DFT results

Y8BTe4Se3 (R-3m) / r²SCAN+rVV10 / average net Bader charge per Y atom: 1.68 e / average net Bader charge per B atom: -2.63 e / average net Bader charge per Te atom: -1.45 e / average net Bader charge per Se atom: -1.66 e
Y₂IrPd₃Ge₄ (#99) / r²SCAN / spectral width of the hyperbolic regime: 0.00 eV / ⟨ε2^inter⟩ (800–2500 nm): 38
TlSnVBr₆ (#149) / r²SCAN+U+rVV10 / CBM effective mass: 7.10 m_0
Ra₂NbMoO₆ (#225) / r²SCAN+U / enthalpy of formation: -2.95 eV atom⁻¹
YSc₂Al₆ (#191) / r²SCAN / imaginary part of the interband dielectric function at 0.5 eV: 22 / imaginary part of the interband dielectric function at 0.75 eV: 26 / imaginary part of the interband dielectric function at 1 eV: 27 / imaginary part of the interband dielectric function at 1.25 eV: 26 / imaginary part of the interband dielectric function at 1.5 eV: 25 / imaginary part of the interband dielectric function at 2 eV: 20
Ti₂MoZn (#123) / r²SCAN / Ti–Mo nearest-neighbor distance: 2.69 Å / Ti–Zn nearest-neighbor distance: 2.77 Å
ScUCl6 (C2/m) / r²SCAN+rVV10 shifted to the HSE06 gap / calculated absorption onset relative to the band gap: 0.00 eV / direct absorption edge (α = 10 μm⁻¹): 2.10 eV / α at 589 nm (direct transitions only): 11 per μm / theoretical maximum power conversion efficiency of a 0.5 μm thick solar cell from direct absorption: 17.7 %
C8H10O8 (P21/c) / r²SCAN+rVV10 / average net Bader charge per C atom: 0.56 e / average net Bader charge per H atom: 0.54 e / average net Bader charge per O atom: -1.24 e
Cu₂AuSi (#62) / r²SCAN / ⟨ε2^inter⟩ (800–2500 nm): 33
KLuGe₂O₆ (#15) / r²SCAN / enthalpy of formation: -2.44 eV atom⁻¹
Rb₂FeTe₂ (#72) / HSE06 / calculated direct gap Eg^dir: 2.27 eV / calculated band gap including spin-orbit coupling: 2.25 eV
Pt₂SnTe₃ (#164) / HSE06 / calculated band gap including spin-orbit coupling: 0.00 eV